Simulation summary

(Ga, Nb) co-doped monoclinic ZrO<sub>2</sub> (P21/c) with 3.12% Ga and 3.12% Nb on the cation sites, fully relaxed, single Zr<sub>30</sub>GaNbO<sub>64</sub> SQS by HSE06 (remark: not checked against measurements) -> ε<sub>∞</sub> (mean) 4.54
van der Waals heterostructure of monolayer ZrSe<sub>2</sub> on polar monolayer In<sub>2</sub>S<sub>3</sub> (α-In<sub>2</sub>Se<sub>3</sub> structure), 1x1 on 1x1, misfit strain in the polar layer, its P away from ZrSe<sub>2</sub>, 6-coordinate side at the interface by HSE06 on r²SCAN+rVV10 geometries (remark: not checked against measurements) -> valence band maximum at the Γ point with respect to the top-surface vacuum level -6.200 eV, layer 1 contribution to the VBM (layers counted from the bottom) 0.00 %, layer 2 contribution to the VBM (layers counted from the bottom) 100 %, CBM energy at the Γ point referenced to the top-surface vacuum level -5.434 eV, share of the CBM partial charge density in layer 1 from the bottom 98 %, share of the CBM partial charge density in layer 2 from the bottom 2 %
HfO<sub>2</sub>(-111) (monoclinic, hydroxylated, 2.3 terminal OH nm⁻² + 2.3 bridging OH nm⁻²), O atom (in C12H27HfO3; bonded to C and Hf) of the adsorbed product of the step O-H* + Hf(OtBu)4 → O-Hf(OtBu)3* + tBuOH, 0.76 nm⁻² coverage by r²SCAN+rVV10 (remark: the product may have lower forms) -> d_O-C 1.42 Å, d_O-Hf 1.96 Å, vertical distance above the highest heavy atom of the adsorbate-free surface 2.6 Å
polar orthorhombic (Pca21) ZrO2 with Sc on 6.25% of the cation sites and compensating vacancies on 1.56% of the O sites, (001) film at -1% biaxial strain, one quasi-random Zr30Sc2O63 cell, uniform polarization reversal with the polar and spacer layers swapping roles by r2SCAN (remark: not checked against measurements) -> ΔE<sub>sw</sub> (switching barrier) 37.1 meV per formula unit, reaction energy of polarization switching, E<sub>final</sub> − E<sub>initial</sub>, without dopant rearrangement 14.8 meV per formula unit, P<sub>sp</sub> (half the switching charge along c) 50.6 μC/cm2
a-SiO<sub>2</sub> (4.1 Si-CH<sub>3</sub>/nm²), N atom (in a molecule with no bond to the surface; bonded to 2 H and C) of intact adsorbed aniline, 0.69 nm⁻² coverage by r²SCAN+rVV10 (remark: one small patch, and a learned potential made the glass) -> d_N-H 1.01 Å, d_N-C 1.38 Å, vertical distance above the highest heavy atom of the adsorbate-free surface -2.7 Å
SiClF<sub>3</sub>(ads) → SiClF<sub>2</sub>(ads) + F(ads) on Si-terminated PtSi(011) (axes b < a < c) by RPBE//rev-vdW-DF2 (remark: not checked against measurements) -> ΔE of reaction with adsorbates at infinite separation -1.09 eV
amorphous InGaZnO<sub>4</sub>, O atom (bonded to 1 In and 2 Ga; 2.82 Å from the defect) at an O vacancy holding one H (charge +1; as H on metal; the missing O was bonded to 3 In and 1 Zn; nearest metals Zn at 2.1 Å, In at 2.1 Å, In at 2.6 Å, In at 2.8 Å and Ga at 3.0 Å) by r2SCAN (remark: not checked against measurements; a learned potential made the glass; the structure isn't a minimum in HSE06; without the cell's charged background, about 0.2 eV higher per unit of positive charge; with the core hole its sign may differ) -> initial-state O 1s binding energy relative to the average for oxygen in the defect-free film 0.15 eV, initial-state O 1s core-level binding energy shift relative to the same atom in the defect-free structure 0.03 eV
TiCl<sub>4</sub>(a) → TiCl<sub>3</sub>(a) + Cl(a) on TiN(100)-N/Ti by rev-vdW-DF2 (remark: this method puts whole depositions too far uphill) -> ΔE of reaction with adsorbates at infinite separation 0.96 eV